Simulation summary

The (110) surface of B2 CoFe [Pm-3m] (12.1 Å film) was studied in MEAM (force field), where its γ_surf equals 2.47 J/m2. ReMoSbS₂ [Pm] was studied in PBE, where its electronic DOS in a window of about ±0.4 eV centered on the Fermi energy equals 0.364 states/eV per atom and its mixing enthalpy with respect to P21/m Mo₂SbS₂ and P21/m Re₂SbS₂ equals -22.07 meV atom⁻¹.